Calculated properties

## Cl_i defect in amorphous In-Ga-Zn oxide, cation ratio In:Ga:Zn = 3:1:1, per-site values, averaged
HSE06 + transition-state theory with r²SCAN prefactors results
remark: a learned potential made the glass; not checked against measurements; a lower hop is often missed; one hop doesn't show how mobile it is
log10 of the lowest-barrier hop's rate per second (charge -1, Cl moves to another place, at 100 °C): -0.9
log10 of the lowest-barrier hop's rate per second (charge -1, Cl moves to another place, at 250 °C): 3.0
log10 of the lowest-barrier hop's rate per second (charge -1, Cl moves to another place, at 400 °C): 5.2

## Cl on O's site in amorphous In-Zn oxide (In:Zn = 2:1), mean over sites
DD-PBE0 + transition-state theory with r²SCAN prefactors results
remark: a learned potential made the glass; not checked against measurements; only 4 of 8 sites gave a value; a lower hop is often missed; one hop doesn't show how mobile it is
log10 of the lowest-barrier hop's rate per second (charge +1, Cl moves to another place, at 100 °C): -7.9
log10 of the lowest-barrier hop's rate per second (charge +1, Cl moves to another place, at 250 °C): -1.7
log10 of the lowest-barrier hop's rate per second (charge +1, Cl moves to another place, at 400 °C): 1.7

## H_i defect in amorphous In-Ga-Zn oxide, cation ratio In:Ga:Zn = 2:1:3, per-site values, averaged
HSE06 (relaxed in HSE06) + transition-state theory with r²SCAN prefactors results
remark: a learned potential made the glass; not checked against measurements; in r2SCAN it would probably ionise first at some sites
log10 of the lowest-barrier hop's rate per second (charge -1, H moves among the metals, at 100 °C): 3.4

## molecule of O2 occupying an interstice of an amorphous InGaZnO4 network quenched at 270 kelvin per picosecond, mean over sites beside voids
DD-PBE0 + transition-state theory with r²SCAN prefactors results
remark: a learned potential made the glass; not checked against measurements; it may sooner change its charge at most sites; a lower hop is often missed; one hop doesn't show how mobile it is
log10 of the lowest-barrier hop's rate per second (charge 0, O2 moves to another place, at 100 °C): -9.8
log10 of the lowest-barrier hop's rate per second (charge 0, O2 moves to another place, at 250 °C): -3.6
log10 of the lowest-barrier hop's rate per second (charge 0, O2 moves to another place, at 400 °C): -0.2

## hydrogen interstitial defect in a-In-Ti-O, In/Ti = 5/1, per-site values, averaged
HISS + transition-state theory with r²SCAN prefactors results
remark: a learned potential made the glass; not checked against measurements; in r2SCAN it would probably ionise first at some sites
log10 of the lowest-barrier hop's rate per second (charge -1, H moves among the metals, at 100 °C): 3.0
log10 of the lowest-barrier hop's rate per second (charge -1, H moves among the metals, at 250 °C): 5.9
log10 of the lowest-barrier hop's rate per second (charge -1, H moves among the metals, at 400 °C): 7.5

## an O vacancy holding one H in amorphous In-Sn oxide (In:Sn = 1:1), mean over sites
HSE06 (relaxed in HSE06) + transition-state theory with r²SCAN prefactors results
remark: a learned potential made the glass; not checked against measurements
log10 of the lowest-barrier hop's rate per second (charge +1, from H on metal to a hydroxyl, at 100 °C): 3.0
log10 of the lowest-barrier hop's rate per second (charge +1, from H on metal to a hydroxyl, at 250 °C): 5.9
log10 of the lowest-barrier hop's rate per second (charge +1, from H on metal to a hydroxyl, at 400 °C): 7.6